First-principles data

r²SCAN gives C in Fd-3m (in tension along [211], other stresses relaxed) a minimum eigenvalue of the acoustic tensor at 12.5% tensile strain of 134.3 GPa. PBEsol predicts that Sb_6/W<sub>2</sub>N(001), tetragonal β-Mo<sub>2</sub>N prototype, unterminated (most stable three-dimensional or standing geometry) (remark: the surface is metastable, as it has a lower form) has a smallest Sb-Sb separation within the cluster of 2.74 angstrom, a min. distance to a surface tungsten atom of 2.82 angstrom, a cluster net charge from Bader analysis of -1.03 e, a cluster net spin magnetic moment from Hirshfeld analysis of 0.0 μ_B and an E<sub>adh</sub>, frozen free-cluster reference (positive = bound) of 16.05 eV. PBEsol predicts that Cu_6/Si<sub>0.5</sub>Ge<sub>0.5</sub>(100)-(2×1) with each surface dimer atom capped by one H (unreacted with the surface) (remark: the same calculation in r2SCAN+rVV10 missed its lab check; a larger cell may hold a lower, longer shape; rests on an intact structure that is metastable against reacting with the surface; the flat form isn't level) has an energy of the heaped or upright form less the flat-lying form of -0.05 eV. PBEsol (partly with r²SCAN force constants) + T-matrix and Boltzmann transport gives C incorporated on the Mg sublattice (C<sub>Mg</sub>) in MgO (Q = -2 e, N<sub>unpaired</sub> = 2, C shifted off the lattice site (quasi-interstitial with adjacent vacancy), free-carrier scattering omitted, N<sub>defect</sub> = 1 x 10^20 cm^-3, at 300 K within the RTA) (remark: the same calculation in r2SCAN missed its lab check on dopants that give free carriers; the defect's scattering is probably a little low; leaves out scattering by the defect's spin or reorientation) an upper cutoff frequency for 50% of the cumulative phonon thermal conductivity of 6.2 THz and a MFP below which phonons contribute 50% of the lattice thermal conductivity of 19 nm. r²SCAN+rVV10//rev-vdW-DF2 predicts that WOF<sub>2</sub>(ads) → WOF(ads) + F(ads) on the W(110) surface (remark: the same calculation in rev-vdW-DF2 missed its lab check) has an activation energy from the adsorbed reactant of 0.19 eV and an E<sub>TS</sub> relative to the gas-phase reactant of -4.88 eV. DD-RSH-CAM predicts that Ta on Al's site in Al7BN8 in Cm (an ordered alloy, on the 4b site with 4 N neighbours at a mean 1.90 Å) has a zero-phonon line (ZPL) for hole capture at q = +1 of 3.84 eV, a Franck–Condon relaxation energy on hole trapping by the +1 charge state of 1.41 eV, an average phonon energy for hole capture in charge state +1 of 69 meV, a lower limit of the Huang-Rhys parameter for hole capture at q = +1 of 20.4, a classical hole capture barrier from the configuration coordinate diagram (initial charge +1) of 1.06 eV and a PL peak position for radiative hole capture by the +1 charge state of 2.44 eV. LDA predicts that scandium-doped Hf<sub>0.5</sub>Zr<sub>0.5</sub>O<sub>2</sub> in the polar Pca2_1 phase, Sc on 6.25% of cation sites with compensating V_O on 1.56% of O sites ((001)-oriented film at -2% biaxial strain, single Hf<sub>15</sub>Zr<sub>15</sub>Sc<sub>2</sub>O<sub>63</sub> special quasirandom structure, lowest unconstrained polarization-switching path found for 32 formula units) (remark: not checked against measurements; the path passes a structure below both polar states) has a ferroelectric switching barrier of 30.6 meV per formula unit. r²SCAN+rVV10 with HSE06 band edges gives Mo incorporated on the Ga sublattice (Mo<sub>Ga</sub>) in GaSb (remark: a charge may not be stable) a lowest stable charge state of -1 e. r²SCAN+rVV10 gives the band of the Hf-O stretch of O bonded to Hf and Si (mixed with the skeletal bend at Si bonded to three C and O; one mode per cell) at the reacting site after the step O-H* + SiMe3Cl → O-SiMe3* + HCl on hydroxylated (-111) surface of monoclinic HfO<sub>2</sub> with 2.3 terminal OH/nm² and 2.3 bridging OH/nm² (simulation cell of 1.3 nm²) (remark: such values missed their lab check in r2SCAN+rVV10; the product may have lower forms; less sure, as it couples to atoms that were held) a harmonic vibrational wavenumber ν̃ of 426 cm^-1 and a vibrational wavenumber in the harmonic approximation with hydrogen exchanged for deuterium of 402 cm^-1. harmonic transition-state theory on RPBE//rev-vdW-DF2 predicts that the reaction hfac* → CHC(CF3)O* + CF3CO* on Ir(111) (hfac: hexafluoroacetylacetonate) has a log10(k<sub>1</sub>/s⁻¹), forward step, T = 200 °C of 12.4, a log10(k<sub>1</sub>/s⁻¹), forward step, T = 300 °C of 12.6, a log10(k<sub>1</sub>/s⁻¹), forward step, T = 400 °C of 12.7 and a log₁₀(k_−1/s⁻¹), reverse step, per site with θ = 1 for each reacting adsorbate, T = 300 °C of 2.6. HSE06 on r²SCAN geometries predicts that an In atom (bonded to 5 O and 1 H; to 6 O without the defect; 2.02 Å from the defect) at an O vacancy holding one H (charge +1; as H on metal; the missing O was bonded to 1 In, 2 Ga and 1 Zn; nearest metals Ga at 1.8 Å, In at 2.0 Å, Ga at 2.5 Å, Zn at 2.6 Å and Ga at 3.7 Å) in amorphous In-Ga-Zn oxide (In:Ga:Zn = 1:2:1) (remark: such values missed their lab check, which had only other elements; a learned potential made the glass) has a ¹¹⁵In quadrupolar coupling constant C_Q of 97 MHz. r²SCAN+rVV10 gives the reaction [C5H7O2]* + Ru(tmm)(CO)3 → [C5H7O2]Ru(tmm)(CO)2* + CO (Ru(tmm)(CO)3 = tricarbonyl(trimethylenemethane)ruthenium) at a full inhibitor layer of acetylacetone (enol) (bound by Hacac + OH* → C5H7O2* + H2O; 2.8 per nm²), less one molecule per cell, on OH-covered wurtzite CoO(0001) (5.7 bridging OH/nm²) as a model for the native oxide on Co (supercell area of 1.40 nm²) a Bader charge on the reacting O atom in the transition state of -1.22 e, a Bader charge on the reacting Ru atom in the transition state of 0.85 e and a Bader charge on the reacting C atom in the transition state of 1.19 e.